Computed values

crystal, space group, system, functional, adsorption energy of whole H2O in the try's functional [eV]
corundum-type indium(III) oxide(0001) surface, -, -, r²SCAN, -0.93
Y2Ge2O7, P-1, (001) surface, r²SCAN, -1.08